DFT results

RPBE predicts that an O vacancy near the interface of HfO2/SiO2 on Si(001) (0.1 Å into the amorphous HfO2 from interface 2, the first interface of SiO2 with HfO2, total charge 0, reaction: the O vacancy + H2 → 2 H on its cations) (remark: one path at one site in one model; not checked against measurements) has an E_a,fwd of 0.17 eV, a reverse barrier of 1.55 eV and a reaction energy, ΔE of -1.38 eV.

r2SCAN+rVV10 predicts that a near-interface nitrogen vacancy in the hBN/monolayer WSe2 heterostructure (1.9 Å into the h-BN from interface 1, total charge +2, reaction: H in the N vacancy → the vacancy + H on a nearby anion) (remark: one path at one site in one model; not checked against measurements) has an E_a,fwd of 1.53 eV, a reverse barrier of 1.25 eV and a reaction energy, ΔE of 0.27 eV.

HISS predicts that a Ge dangling bond (backed by two Ge and one Si) near the interface of SiO2 on relaxed Si0.25Ge0.75(001) (0.5 Å into the Si0.25Ge0.75 from interface 2, total charge 0, reaction: Ge• + H2O → Ge-OH + H) (remark: one path at one site in one model; the released atom ends up bonded, not free; not checked against measurements) has an E_a,fwd of 1.69 eV, a reverse barrier of 1.01 eV and a reaction energy, ΔE of 0.68 eV.

r2SCAN meta-GGA gives an undercoordinated C atom substituting for Si in the topmost layer and bonded only to three C near the boundary between SiO2 and the polar faces of 4H-SiC (model 4) (0.9 Å into the 4H-SiC from interface 1, the Si face, (0001), of 4H-SiC against SiO2, total charge +1, reaction: C-H + H on an anion → bare C + H2) (remark: one path at one site in one model; the reactants have a lower arrangement; the same calculation in HSE06 missed its lab check) an E_a,fwd of 1.81 eV and a reaction energy, ΔE of 0.82 eV.

r2SCAN meta-GGA gives a regular O atom near the interface of amorphous Al2O3 on β-Ga2O3(-201) (1.0 Å into the amorphous Al2O3 from interface 2, total charge +1, reaction: O-H → H on another O, sought towards the channel's middle) (remark: one path at one site in one model; not checked against measurements) an E_a,fwd of 0.80 eV, a reverse barrier of 0.50 eV and a reaction energy, ΔE of 0.30 eV.

r2SCAN meta-GGA gives V_O near the a-Al2O3/a-InGaZn4O7 interface (0.2 Å into the amorphous Al2O3 from interface 1, total charge 0, reaction: the O vacancy + H2 → 2 H on its cations) (remark: one path at one site in one model; not checked against measurements) an E_a,fwd of 0.59 eV, a reverse barrier of 1.42 eV and a reaction energy, ΔE of -0.83 eV.

HISS predicts that a regular Al-O bond near the interface of amorphous Al2O3 on amorphous In3GaZn2O8 (0.0 Å into the amorphous Al2O3 from interface 1, total charge 0, reaction: among the atoms of Al-O + H2, a step that breaks In-O, In-O, Zn-O, O-Al, O-Al, Al-O and H-H and forms Ga-H, Ga-O, In-H, Zn-O, Zn-O, O-Al, O-H and Al-O) (remark: one path at one site in one model; a more direct path may be much lower; may include a change elsewhere in the stack; more than one step, with one saddle converged; not checked against measurements) has an E_a,fwd of 2.62 eV and a reverse barrier of 2.08 eV.

HSE06 hybrid DFT gives V_O near the a-Al2O3/a-InGa3Zn2O8 interface (0.4 Å into the amorphous Al2O3 from interface 2, total charge +1, reaction: H in the O vacancy → the vacancy + H on a nearby anion) (remark: one path at one site in one model; not checked against measurements) an E_a,fwd of 1.78 eV.

r2SCAN+rVV10 predicts that a regular As-As bond near the Al2O3/As-terminated GaAs(001) interface (1.0 Å into the GaAs from interface 1, the upper As-terminated (001) face of GaAs against Al2O3, total charge 0, reaction: As-As + H2O → As-OH + H-As) (remark: one path at one site in one model; an end point may not be fully relaxed; more than one step, with one saddle converged; not checked against measurements) has an E_a,fwd of 1.63 eV and a reverse barrier of 0.37 eV.

r2SCAN meta-GGA gives normal O site near the interface of an amorphous Al2O3 film on amorphous InGaZnO4 (2.5 Å into the amorphous InGaZnO4 from interface 2, total charge +1, reaction: O-H → H on another O, sought towards the channel's middle) (remark: one path at one site in one model; not checked against measurements) an E_a,fwd of 0.12 eV, a reverse barrier of 0.57 eV and a reaction energy, ΔE of -0.45 eV.

HISS predicts that an O vacancy near the SiO2/strained-Si0.75Ge0.25(001) interface, strain set by Si (0.1 Å into the amorphous SiO2 from interface 1, total charge 0, reaction: Si-Si + H2 → Si-H + H-Si) (remark: one path at one site in one model; not checked against measurements) has an E_a,fwd of 2.30 eV, a reverse barrier of 3.06 eV and a reaction energy, ΔE of -0.76 eV.

HISS gives a Si dangling bond (backed by three Si, a centre of the Pb family) near the interface of Si4O5N2 on (001) silicon (0.9 Å into the Si from interface 1, total charge +1, reaction: among the atoms of Si-H + H in a bond of the channel, a step that breaks Si-H and Si-H and forms Si-Si and H-H) (remark: one path at one site in one model; a more direct path may be much lower; the H2 is bound to the site; the same calculation in HSE06 missed its lab check) an E_a,fwd of 1.20 eV.

LC-ωPBE predicts that a Ge dangling bond backed by two Si and one Ge near the interface of SiO2 on relaxed Si0.5Ge0.5(001) (0.9 Å into the Si0.5Ge0.5 from interface 1, total charge 0, reaction: Ge• + HF → Ge-F + H) (remark: one path at one site in one model; the released atom ends up bonded, not free; not checked against measurements) has an E_a,fwd of 1.62 eV.

HISS predicts that a Ga dangling bond (backed by two As and one O) near the interface of Al2O3 on cation-terminated In0.5Ga0.5As(001) (0.5 Å into the In0.5Ga0.5As from interface 2, the lower cation-terminated (001) face of In0.5Ga0.5As against Al2O3, total charge +1, reaction: Ga-H + H in a bond of the channel → bare Ga + H2) (remark: one path at one site in one model; the bonds that change differ from those named; not checked against measurements) has an E_a,fwd of 0.98 eV, a reverse barrier of 0.98 eV and a reaction energy, ΔE of 0.00 eV.

r2SCAN+rVV10 gives a Si dangling bond (backed by three N) near the interface of Si3N4 on the polar faces of Al0.25Ga0.75N (5.1 Å into the amorphous Si3N4 from interface 2, the N face, (000-1), of Al0.25Ga0.75N against Si3N4, total charge 0, reaction: Si• + HF → Si-F + H) (remark: one path at one site in one model; the start was held apart, and is no minimum; a higher saddle may be missing; more than one step, with one saddle converged; the path dips below its start; not checked against measurements) an E_a,fwd of 0.13 eV.

HISS gives a Ge dangling bond back-bonded to three Ge atoms near the GeO2/Ge(001) interface (0.9 Å into the Ge from interface 1, total charge +1, reaction: Ge-H + H in a bond of the channel → bare Ge + H2) (remark: one path at one site in one model; an end point may not be fully relaxed; more than one step, with one saddle converged; the reactants have a lower arrangement; not checked against measurements) an E_a,fwd of 1.16 eV.